{"formula": "CsMnTe2", "sg": "I-4m2", "xc": "r2SCAN meta-GGA", "net magnetization [μ_B/atom]": 1.00}
{"formula": "Y3ScO6", "sg": "R-3", "xc": "r2SCAN meta-GGA", "compression modulus [GPa]": 156}
{"formula": "ZrSi2N4", "sg": "I-42d, tetragonal", "xc": "the learned potential PET-MAD, at its own relaxed structure and not DFT's", "equilibrium volume predicted by a machine-learned interatomic potential [Å^3/atom]": 10.50, "ML-potential energy of formation for structures optimised with the same potential [eV atom⁻¹]": -1.308, "MLIP energy above competing phases (MLIP-relaxed structures) [meV/atom]": 147}
{"formula": "β-Ca(BH4)2", "sg": "P4_2/m, tetragonal", "xc": "HSE06 hybrid DFT", "computed energy band gap [eV]": 6.58}
{"formula": "SiSe", "sg": "P-1, triclinic", "xc": "r2SCAN+rVV10", "computed direct gap Eg^dir [eV]": 0.49}
{"formula": "β-NaAlO2", "xc": "r2SCAN+rVV10", "mass density [g cm⁻³]": 2.80, "ΔE vs. competing phases [meV/atom]": -95, "atomisation energy per atom [eV atom⁻¹]": 5.49, "observed": "density = 2.74 g/cm³ (β)"}
{"formula": "ScTa3N6", "sg": "P21/c", "xc": "r2SCAN meta-GGA", "mass density [g cm⁻³]": 10.99, "atomisation energy per atom [eV atom⁻¹]": 6.97, "total DOS at the Fermi energy [per eV per atom]": 0.077}
{"formula": "AlPO4", "sg": "P-6m2", "xc": "a fit to the RPA's screening (on r2SCAN's bands)", "inverse screening radius [Å⁻¹]": 1.24}
{"formula": "YRhZnSi", "sg": "Pnnm, orthorhombic", "xc": "r2SCAN meta-GGA", "net magnetization [μ_B/atom]": 0.00}
{"formula": "SnS", "sg": "P2_13, cubic", "xc": "r2SCAN+rVV10", "mass density [g cm⁻³]": 4.72, "ΔE vs. competing phases [meV/atom]": 52, "atomisation energy per atom [eV atom⁻¹]": 3.74, "observed": "SnS (Pnma): cohesive energy = 682 kJ/mol (heats of formation); SnS (herzenbergite, Pnma): density = 5.2 g/cm³ (from X-ray cell)"}
{"formula": "W3RhP2", "sg": "P42/mmc", "xc": "r2SCAN+rVV10", "mass density [g cm⁻³]": 13.51, "ΔE vs. competing phases [meV/atom]": 204, "atomisation energy per atom [eV atom⁻¹]": 6.58, "total DOS at the Fermi energy [per eV per atom]": 0.46}
{"formula": "ZnHfN", "sg": "I4/mmm, tetragonal", "xc": "r2SCAN meta-GGA", "mass density [g cm⁻³]": 9.69, "ΔE vs. competing phases [meV/atom]": 309, "atomisation energy per atom [eV atom⁻¹]": 5.18, "total DOS at the Fermi energy [per eV per atom]": 0.22}
{"formula": "TiWO5", "sg": "Cc, monoclinic", "xc": "r2SCAN+rVV10", "net magnetization [μ_B/atom]": 0.00}
{"formula": "Na3MoN3", "sg": "Cmc21", "xc": "HSE06 hybrid DFT", "computed direct gap Eg^dir [eV]": 2.64}
{"formula": "K2Nb4O11", "sg": "C2/c", "xc": "r2SCAN meta-GGA", "E_form [eV atom⁻¹]": -2.84}
{"formula": "LaYH4", "sg": "R-3m, rhombohedral", "xc": "r2SCAN meta-GGA", "mass density [g cm⁻³]": 4.79, "ΔE vs. competing phases [meV/atom]": 24, "atomisation energy per atom [eV atom⁻¹]": 3.64, "total DOS at the Fermi energy [per eV per atom]": 0.27}